| crystal | space group | functional | DOS within ~0.2 eV of E_F [states/eV per atom] | spin polarization near E_F [%] | maximum local spin moment [μ_B] |
|---|---|---|---|---|---|
| NiCu2Ir2 | C2/m | DFT (r2SCAN) | 0.830 | -20.12 | 0.508 |